Computed values

formula & space group & functional & remark & a-axis phonon-limited resistivity at 373 K [μΩ·cm] & electron-phonon resistivity at 373 K along [001] [μΩ·cm] & average electrical resistivity over crystal directions at 373 K, phonon scattering only [μΩ·cm] \\
\hline
Al5Mo & R-3c & r²SCAN + Boltzmann transport & this method missed its lab check & 26.2 & 26.1 & 26.2 \\
ReBe$_{2}$ & #194 & PBEsol + Boltzmann transport & the same calculation in r2SCAN missed its lab check & 22.2 & 15.1 & 19.2 \\
Cu$_{3}$Sn & #194 & RPBE + Boltzmann transport & the same calculation in r2SCAN missed its lab check & 11.4 & 9.76 & 10.8 \\
Nb$_{3}$Be$_{2}$ & #127 & r²SCAN + Boltzmann transport & this method missed its lab check; the mean free path is too short for Boltzmann transport to be reliable & 62.8 & 37.7 & 51.4 \\